Relaxed structures from a DFT study of interstitial Cu at the Ga core of the Lomer edge dislocation in GaP (F-43m)

They can include metastable forms and reference structures, such as a clean host or a free molecule. Learned potentials proposed many of the starting structures, and made any amorphous part.

The defect in the dipole's cell (CuGa280P280, charge -1), relaxed in r2SCAN:
561
Lattice="19.1433 -19.3605 -1.9294 19.1434 19.3605 1.9258 0 0 15.4207" pbc="T T T"
Ga 19.166 -17.297 0
P 17.361 -15.863 0
P 21.177 -15.915 0
Ga 19.65 -11.764 0.001
Ga 23.48 -11.79 0.005
Ga 15.904 -11.661 0.001
Ga 12.144 -11.498 0
P 21.583 -10.377 0.002
P 25.471 -10.43 0.009
P 14.074 -10.252 0
P 17.816 -10.329 0.001
P 10.206 -10.245 0
Ga 8.298 -6.399 -0.001
Ga 12.121 -6.4 0.001
Ga 15.875 -6.301 0
Ga 19.596 -6.217 0
Ga 23.448 -6.2 0
Ga 27.379 -6.125 -0.001
Ga 31.324 -6.129 -0.002
P 10.209 -5.145 0.002
P 6.469 -5.001 -0.003
P 13.96 -5.016 0
P 17.667 -4.84 0
P 21.471 -4.82 0
P 25.358 -4.766 -0.001
P 33.347 -4.77 -0.001
P 29.353 -4.655 -0.001
Ga 9.028 -1.15 0.002
Ga 5.332 -0.773 0.005
Ga 15.128 -0.816 0.036
Ga 1.467 -0.709 0.003
Ga 18.952 -0.707 0
Ga 22.837 -0.666 0
Ga 35.869 -0.667 -0.001
Ga 26.784 -0.572 -0.002
Ga 31.92 -0.573 -0.001
Ga 11.48 -1.212 0.055
P 18.786 -18.643 1.928
Ga 17.581 -14.502 1.927
Ga 21.395 -14.547 1.927
P 23.402 -13.195 1.927
P 19.54 -13.135 1.926
P 15.834 -12.989 1.927
Ga 10.207 -8.953 1.927
Ga 14.067 -8.958 1.928
Ga 17.823 -8.99 1.928
Ga 21.596 -8.99 1.929
Ga 25.475 -9.009 1.933
P 8.272 -7.694 1.926
P 12.141 -7.695 1.927
P 15.948 -7.62 1.927
P 19.69 -7.585 1.928
P 23.525 -7.599 1.931
P 27.418 -7.56 1.928
Ga 10.199 -3.876 1.938
Ga 6.584 -3.698 1.931
Ga 13.862 -3.724 1.94
Ga 17.487 -3.498 1.939
Ga 21.288 -3.445 1.927
Ga 25.226 -3.368 1.927
Ga 33.479 -3.372 1.927
Ga 29.352 -3.223 1.926
P 8.455 -2.406 1.93
P 15.534 -2.154 1.949
P 4.918 -2.117 1.929
P 19.295 -2.063 1.927
P 23.151 -2.029 1.927
P 35.556 -2.029 1.927
P 27.156 -1.924 1.926
P 31.55 -1.925 1.927
Ga 7.863 1.847 1.922
Ga 12.622 1.79 1.907
Ga 3.881 2.02 1.928
Ga 16.543 2.007 1.918
Ga 20.394 2.062 1.924
Ga 24.177 2.123 1.926
Ga 34.525 2.123 1.926
Ga 27.701 2.579 1.923
Ga 31.001 2.579 1.929
P 10.198 2.987 1.912
P 5.98 3.337 1.928
P 14.448 3.33 1.922
P 18.383 3.444 1.925
P 22.197 3.497 1.927
P 25.759 3.777 1.926
P 32.942 3.776 1.927
P 29.351 4.125 1.926
Ga 8.239 7.445 1.941
Ga 12.142 7.396 1.913
Ga 16.074 7.561 1.926
Ga 19.906 7.597 1.927
Ga 23.651 7.699 1.926
Ga 27.412 7.863 1.926
P 10.204 8.881 1.929
P 14.063 8.898 1.926
P 17.971 8.983 1.931
P 21.741 9.034 1.927
P 25.481 9.108 1.926
Ga 19.971 13.148 1.927
Ga 23.696 13.07 1.924
Ga 16.11 13.152 1.928
P 18.09 14.538 1.928
P 21.904 14.532 1.926
P 11.976 -2.46 1.974
Ga 10.203 4.442 3.844
Ga 14.27 4.708 3.848
Ga 19.169 -17.296 3.855
P 17.364 -15.863 3.855
P 21.183 -15.914 3.854
Ga 19.656 -11.768 3.853
Ga 23.493 -11.8 3.854
Ga 15.907 -11.664 3.855
Ga 12.144 -11.499 3.854
P 21.593 -10.384 3.853
P 25.49 -10.449 3.854
P 14.076 -10.255 3.854
P 17.821 -10.334 3.853
P 10.206 -10.247 3.854
Ga 8.289 -6.411 3.859
Ga 12.119 -6.407 3.857
Ga 15.88 -6.313 3.86
Ga 19.6 -6.223 3.859
Ga 23.445 -6.195 3.854
Ga 27.381 -6.124 3.854
Ga 31.324 -6.128 3.854
P 10.2 -5.162 3.86
P 6.46 -5.012 3.856
P 13.965 -5.033 3.864
P 17.671 -4.85 3.863
P 21.469 -4.819 3.855
P 25.358 -4.766 3.854
P 33.347 -4.769 3.854
P 29.353 -4.654 3.854
Ga 9.004 -1.174 3.86
Ga 11.426 -1.183 3.869
Ga 5.331 -0.779 3.855
Ga 15.102 -0.795 3.857
Ga 1.471 -0.708 3.857
Ga 18.948 -0.712 3.854
Ga 22.832 -0.665 3.854
Ga 35.871 -0.666 3.854
Ga 26.782 -0.571 3.853
Ga 31.921 -0.572 3.855
P 7.427 0.527 3.853
P 13.004 0.512 3.865
P 3.519 0.673 3.857
P 16.904 0.667 3.854
P 20.774 0.716 3.854
P 24.659 0.79 3.854
P 34.045 0.79 3.854
P 28.231 1.299 3.851
P 30.472 1.298 3.857
Ga 6.149 4.721 3.855
Ga 18.164 4.81 3.852
Ga 21.975 4.858 3.854
Ga 25.659 5.099 3.853
Ga 33.041 5.099 3.854
Ga 29.35 5.373 3.853
P 8.242 5.978 3.854
P 12.167 5.962 3.851
P 16.155 6.162 3.854
P 20.017 6.227 3.854
P 23.722 6.372 3.853
P 27.418 6.578 3.853
P 31.282 6.578 3.853
Ga 10.208 10.323 3.855
Ga 14.073 10.329 3.853
Ga 17.965 10.369 3.857
Ga 21.739 10.376 3.853
Ga 25.491 10.403 3.853
P 16.027 11.748 3.856
P 23.615 11.75 3.852
P 12.141 11.797 3.856
P 19.872 11.781 3.856
Ga 18.273 15.912 3.856
Ga 22.097 15.888 3.856
P 20.271 17.301 3.856
P 18.786 -18.643 5.782
Ga 17.581 -14.502 5.782
Ga 21.394 -14.547 5.782
P 23.402 -13.195 5.781
P 19.54 -13.134 5.782
P 15.834 -12.988 5.783
Ga 10.205 -8.957 5.783
Ga 14.066 -8.962 5.782
Ga 17.828 -8.998 5.782
Ga 21.6 -8.995 5.779
Ga 25.476 -9.01 5.775
P 8.267 -7.704 5.783
P 12.14 -7.7 5.783
P 15.953 -7.633 5.782
P 19.696 -7.594 5.781
P 23.526 -7.6 5.777
P 27.419 -7.561 5.78
Ga 10.205 -3.876 5.783
Ga 6.581 -3.703 5.784
Ga 13.845 -3.714 5.783
Ga 17.472 -3.484 5.783
Ga 21.285 -3.446 5.783
Ga 25.224 -3.368 5.781
Ga 33.48 -3.372 5.782
Ga 29.352 -3.223 5.782
P 8.455 -2.416 5.783
P 11.966 -2.434 5.783
P 4.92 -2.116 5.784
P 15.506 -2.132 5.783
P 19.289 -2.061 5.783
P 23.147 -2.028 5.782
P 35.557 -2.029 5.781
P 27.154 -1.923 5.781
P 31.551 -1.925 5.782
Ga 7.863 1.839 5.784
Ga 12.567 1.826 5.783
Ga 3.887 2.02 5.784
Ga 16.534 2.012 5.783
Ga 20.39 2.062 5.782
Ga 24.175 2.124 5.782
Ga 34.527 2.124 5.781
Ga 27.701 2.58 5.779
Ga 31.001 2.58 5.784
P 10.205 2.987 5.783
P 5.988 3.337 5.784
P 14.432 3.332 5.783
P 18.377 3.444 5.783
P 22.194 3.497 5.782
P 25.758 3.777 5.781
P 32.944 3.777 5.782
P 29.351 4.126 5.781
Ga 8.265 7.415 5.783
Ga 12.146 7.403 5.783
Ga 16.069 7.553 5.783
Ga 19.904 7.595 5.782
Ga 23.649 7.697 5.78
Ga 27.411 7.862 5.781
P 10.208 8.88 5.783
P 14.066 8.9 5.783
P 17.967 8.977 5.783
P 21.739 9.033 5.78
P 25.479 9.106 5.779
Ga 19.97 13.149 5.783
Ga 23.689 13.062 5.782
Ga 16.108 13.151 5.784
P 18.088 14.537 5.783
P 21.902 14.531 5.783
Ga 19.165 -17.297 7.71
P 17.361 -15.863 7.71
P 21.177 -15.914 7.709
Ga 19.651 -11.766 7.709
Ga 23.481 -11.792 7.704
Ga 15.904 -11.663 7.711
Ga 12.143 -11.499 7.711
P 21.585 -10.379 7.707
P 25.472 -10.431 7.699
P 14.074 -10.254 7.711
P 17.817 -10.332 7.712
P 10.206 -10.246 7.712
Ga 8.289 -6.411 7.708
Ga 12.119 -6.407 7.709
Ga 15.881 -6.314 7.705
Ga 19.601 -6.225 7.705
Ga 23.449 -6.201 7.707
Ga 27.379 -6.126 7.708
Ga 31.323 -6.13 7.71
P 10.2 -5.163 7.706
P 6.46 -5.013 7.71
P 13.965 -5.034 7.702
P 17.672 -4.851 7.701
P 21.472 -4.822 7.709
P 25.358 -4.767 7.708
P 33.347 -4.77 7.709
P 29.352 -4.655 7.709
Ga 9.004 -1.174 7.706
Ga 11.426 -1.183 7.698
Ga 5.331 -0.779 7.713
Ga 15.101 -0.795 7.709
Ga 1.471 -0.707 7.712
Ga 18.948 -0.712 7.712
Ga 22.832 -0.665 7.71
Ga 35.871 -0.666 7.709
Ga 26.782 -0.571 7.709
Ga 31.921 -0.572 7.71
P 7.427 0.527 7.715
P 13.003 0.512 7.703
P 3.518 0.673 7.712
P 16.903 0.667 7.712
P 20.774 0.716 7.71
P 24.659 0.79 7.709
P 34.045 0.79 7.709
P 28.231 1.299 7.707
P 30.472 1.299 7.711
Ga 10.203 4.442 7.723
Ga 6.149 4.721 7.712
Ga 14.27 4.708 7.718
Ga 18.164 4.81 7.713
Ga 21.976 4.858 7.71
Ga 25.659 5.1 7.709
Ga 33.041 5.1 7.709
Ga 29.35 5.374 7.709
P 8.242 5.978 7.713
P 12.167 5.962 7.715
P 16.155 6.163 7.712
P 20.018 6.228 7.71
P 23.722 6.373 7.709
P 27.418 6.579 7.709
P 31.282 6.579 7.709
Ga 10.208 10.322 7.712
Ga 14.073 10.328 7.713
Ga 17.964 10.368 7.709
Ga 21.736 10.372 7.709
Ga 25.485 10.396 7.709
P 16.026 11.748 7.711
P 23.611 11.745 7.709
P 12.141 11.796 7.711
P 19.87 11.779 7.709
Ga 18.274 15.912 7.711
Ga 22.098 15.888 7.71
P 20.273 17.302 7.71
P 18.78 -18.645 9.637
Ga 17.574 -14.502 9.638
Ga 21.378 -14.546 9.636
P 23.378 -13.182 9.632
P 19.529 -13.131 9.637
P 15.829 -12.987 9.639
Ga 10.207 -8.953 9.639
Ga 14.067 -8.958 9.638
Ga 17.823 -8.99 9.638
Ga 21.595 -8.992 9.636
Ga 25.476 -9.013 9.635
P 8.272 -7.694 9.641
P 12.141 -7.695 9.639
P 15.948 -7.62 9.639
P 19.69 -7.586 9.637
P 23.525 -7.602 9.636
P 27.416 -7.56 9.636
Ga 10.198 -3.877 9.627
Ga 6.584 -3.698 9.636
Ga 13.862 -3.725 9.626
Ga 17.487 -3.498 9.625
Ga 21.289 -3.446 9.636
Ga 25.225 -3.369 9.636
Ga 33.479 -3.372 9.637
Ga 29.351 -3.223 9.636
P 11.976 -2.461 9.591
P 8.455 -2.407 9.635
P 15.534 -2.154 9.617
P 4.917 -2.118 9.639
P 19.295 -2.064 9.637
P 23.151 -2.029 9.636
P 35.556 -2.03 9.636
P 27.155 -1.924 9.636
P 31.55 -1.925 9.637
Ga 7.863 1.847 9.645
Ga 3.881 2.02 9.64
Ga 16.543 2.007 9.648
Ga 20.394 2.063 9.64
Ga 24.177 2.124 9.637
Ga 34.525 2.124 9.636
Ga 27.701 2.58 9.634
Ga 31.001 2.58 9.639
P 5.979 3.337 9.639
P 14.447 3.331 9.645
P 18.383 3.444 9.64
P 22.197 3.497 9.638
P 25.759 3.777 9.636
P 32.943 3.777 9.637
P 29.351 4.126 9.637
Ga 8.239 7.445 9.626
Ga 16.073 7.56 9.641
Ga 19.906 7.596 9.638
Ga 23.65 7.698 9.638
Ga 27.411 7.862 9.637
P 10.204 8.881 9.638
P 14.063 8.898 9.64
P 17.971 8.982 9.635
P 21.741 9.034 9.638
P 25.48 9.107 9.639
Ga 19.968 13.146 9.637
Ga 23.688 13.061 9.637
Ga 16.109 13.151 9.639
P 18.088 14.537 9.638
P 21.901 14.529 9.637
Ga 12.621 1.79 9.661
P 10.197 2.987 9.655
Ga 12.142 7.395 9.654
Ga 11.479 -1.214 11.51
Ga 15.126 -0.816 11.53
P 13.081 0.465 11.545
P 8.193 6.021 11.543
Ga 19.142 -17.297 11.565
P 17.345 -15.862 11.565
P 21.134 -15.908 11.565
Ga 19.649 -11.765 11.565
Ga 23.481 -11.794 11.565
Ga 15.903 -11.662 11.566
Ga 12.144 -11.498 11.566
P 21.584 -10.379 11.565
P 25.476 -10.439 11.565
P 14.074 -10.252 11.566
P 17.815 -10.33 11.566
P 10.206 -10.245 11.567
Ga 8.298 -6.4 11.567
Ga 12.121 -6.4 11.565
Ga 15.875 -6.301 11.566
Ga 19.596 -6.217 11.565
Ga 23.447 -6.2 11.564
Ga 27.378 -6.125 11.564
Ga 31.323 -6.13 11.564
P 10.209 -5.146 11.564
P 6.469 -5.001 11.569
P 13.96 -5.016 11.567
P 17.667 -4.84 11.565
P 21.471 -4.821 11.565
P 25.357 -4.766 11.564
P 33.347 -4.77 11.564
P 29.352 -4.655 11.564
Ga 9.027 -1.151 11.563
Ga 5.331 -0.774 11.562
Ga 1.467 -0.709 11.565
Ga 18.952 -0.708 11.565
Ga 22.837 -0.666 11.564
Ga 35.869 -0.667 11.563
Ga 26.784 -0.572 11.563
Ga 31.92 -0.573 11.564
P 7.413 0.535 11.577
P 3.508 0.67 11.565
P 16.921 0.663 11.571
P 20.786 0.713 11.564
P 24.665 0.789 11.564
P 34.042 0.789 11.563
P 28.232 1.298 11.561
P 30.472 1.298 11.566
Ga 10.119 4.498 11.552
Ga 6.115 4.734 11.558
Ga 14.288 4.686 11.597
Ga 18.166 4.812 11.571
Ga 21.979 4.858 11.566
Ga 25.66 5.1 11.564
Ga 33.038 5.099 11.565
Ga 29.349 5.373 11.564
P 12.156 5.945 11.574
P 16.158 6.17 11.559
P 20.021 6.228 11.564
P 23.724 6.373 11.565
P 27.418 6.579 11.565
P 31.281 6.579 11.564
Ga 10.204 10.322 11.566
Ga 14.073 10.328 11.568
Ga 17.964 10.366 11.566
Ga 21.739 10.375 11.566
Ga 25.49 10.402 11.566
P 16.027 11.748 11.566
P 23.615 11.749 11.567
P 12.14 11.795 11.566
P 19.87 11.779 11.566
Ga 18.273 15.912 11.565
Ga 22.097 15.887 11.564
P 20.271 17.301 11.564
P 18.78 -18.645 13.494
Ga 17.574 -14.502 13.493
Ga 21.378 -14.545 13.494
P 23.378 -13.181 13.498
P 19.529 -13.13 13.495
P 15.829 -12.987 13.494
Ga 10.208 -8.952 13.494
Ga 14.066 -8.956 13.493
Ga 17.822 -8.989 13.494
Ga 21.595 -8.991 13.493
Ga 25.476 -9.013 13.494
P 8.274 -7.693 13.494
P 12.141 -7.692 13.493
P 15.947 -7.619 13.494
P 19.69 -7.586 13.493
P 23.525 -7.602 13.493
P 27.416 -7.56 13.492
Ga 10.217 -3.865 13.493
Ga 6.6 -3.681 13.493
Ga 13.852 -3.7 13.494
Ga 17.472 -3.479 13.493
Ga 21.287 -3.444 13.492
Ga 25.225 -3.369 13.492
Ga 33.48 -3.372 13.492
Ga 29.351 -3.223 13.492
P 8.48 -2.392 13.493
P 11.971 -2.415 13.493
P 4.924 -2.111 13.494
P 15.521 -2.127 13.493
P 19.294 -2.061 13.493
P 23.151 -2.029 13.492
P 35.557 -2.03 13.491
P 27.156 -1.924 13.491
P 31.551 -1.925 13.492
Ga 10.871 0.787 13.49
Cu 13.275 1.514 13.494
Ga 7.708 1.93 13.494
Ga 3.82 2.024 13.495
Ga 16.571 2.044 13.493
Ga 20.419 2.063 13.493
Ga 24.188 2.123 13.492
Ga 34.516 2.123 13.492
Ga 27.705 2.579 13.489
Ga 30.999 2.578 13.494
P 9.848 3.148 13.493
P 14.528 3.332 13.494
P 5.854 3.372 13.494
P 18.43 3.443 13.493
P 22.217 3.498 13.493
P 25.766 3.778 13.491
P 32.938 3.777 13.493
P 29.352 4.127 13.492
Ga 8.247 7.432 13.494
Ga 12.138 7.395 13.494
Ga 16.069 7.552 13.494
Ga 19.905 7.595 13.493
Ga 23.651 7.698 13.492
Ga 27.412 7.863 13.492
P 10.202 8.881 13.494
P 14.062 8.896 13.494
P 17.967 8.978 13.493
P 21.74 9.033 13.493
P 25.481 9.108 13.493
Ga 19.971 13.148 13.493
Ga 23.696 13.069 13.495
Ga 16.11 13.152 13.494
P 18.09 14.538 13.493
P 21.904 14.532 13.493
P 7.414 0.535 15.411
P 13.084 0.464 15.444
P 3.509 0.669 15.424
P 16.922 0.663 15.414
P 20.786 0.713 15.421
P 24.665 0.788 15.42
P 34.042 0.788 15.42
P 28.232 1.298 15.417
P 30.472 1.298 15.422
Ga 10.12 4.498 15.435
Ga 6.115 4.735 15.43
Ga 14.288 4.686 15.391
Ga 18.166 4.812 15.415
Ga 21.979 4.858 15.419
Ga 25.66 5.1 15.419
Ga 33.038 5.099 15.42
Ga 29.35 5.373 15.42
P 12.156 5.945 15.413
P 8.193 6.021 15.444
P 16.158 6.17 15.428
P 20.021 6.228 15.422
P 23.724 6.373 15.42
P 27.418 6.579 15.42
P 31.281 6.58 15.42
Ga 10.204 10.322 15.421
Ga 14.073 10.328 15.419
Ga 17.964 10.367 15.421
Ga 21.739 10.375 15.42
Ga 25.492 10.404 15.42
P 16.027 11.748 15.421
P 23.615 11.749 15.42
P 12.14 11.795 15.421
P 19.871 11.779 15.421
Ga 18.276 15.913 15.421
Ga 22.103 15.891 15.42
P 20.274 17.302 15.42
